Simulation summary

one Fe atom on suspended single-layer 1H-MoS2 with two adjacent S2 double vacancies, each an empty column; rev-vdW-DF2 on r2SCAN+rVV10 geometries (remark: not checked against measurements; assumes that the spin changes freely; leaving the opening costs more); barrier to pass through the sheet from where it lands: 1.50 eV